crystal	space group	case	functional	remark	result
Ta4Hf3VC6	P1, triclinic	-	r2SCAN	-	density of states within about 0.4 eV of the Fermi energy 0.351 states/eV per atom; energy relative to the composition-weighted average of Ta2V2C3 and Ta2Hf2C3 in their C2/m forms 32.18 meV atom⁻¹
TiPtGa	P63/mmc, hexagonal	Hf replacing Ti, 1 in 12	r2SCAN	-	density of states within about 0.4 eV of the Fermi energy 0.616 states/eV per atom
La3Al4Ge2	C2/m, monoclinic	-	HSE06	-	density of states within about 0.4 eV of the Fermi energy 0.294 states/eV per atom
TaRhSi	Pnma, orthorhombic	Nb replacing Ta, 1 in 8	r2SCAN+SOC	doubtful: the average over energy may be far from the value at the Fermi level itself, and can even change the other way	density of states within about 0.4 eV of the Fermi energy 0.311 states/eV per atom
NiSi	Pmmn, orthorhombic	Pd replacing Ni, 1 in 16	HSE06	-	density of states within about 0.4 eV of the Fermi energy 0.207 states/eV per atom
Sr2Rh3PdGe4	P-4m2, tetragonal	-	r2SCAN+SOC	-	density of states within about 0.4 eV of the Fermi energy 0.591 states/eV per atom
LaAu3As2	P-1, triclinic	Lu replacing La, 1 in 4	BEEF-vdW	-	density of states within about 0.4 eV of the Fermi energy 0.214 states/eV per atom
TiMo2Mn	F-43m	-	HISS	-	density of states within about 0.4 eV of the Fermi energy 0.700 states/eV per atom